[LAK on r2SCAN geometries] Si3Ge (P-4m2) with B on 1.04% of the Si sites (3.8×10²⁰ cm⁻³), ordered alloy, periodic array of neutral dopants, site beside 4 Si, at the undoped r2SCAN lattice, site symmetry -42m, no spin-orbit coupling (remark: not checked against measurements; another form is close in energy, and other methods may prefer it): energy of the conduction valley at 0.33 of the way from Γ to Z relative to the band edge (undoped host) = 0.156 eV, change on doping in the energy of the conduction valley at 0.33 of the way from Γ to Z relative to the band edge = 0.017 eV
[LAK on r2SCAN geometries] Si3Ge (P-4m2) with Te on 0.521% of the Si sites (1.9×10²⁰ cm⁻³), ordered alloy, periodic array of neutral dopants, site beside 2 Si and 2 Ge, at the undoped r2SCAN lattice, site symmetry mm2, no spin-orbit coupling (remark: not checked against measurements; another form is close in energy, and other methods may prefer it): energy of the conduction valley at 0.33 of the way from Γ to Z relative to the band edge (undoped host) = 0.156 eV, change on doping in the energy of the conduction valley at 0.33 of the way from Γ to Z relative to the band edge = 0.002 eV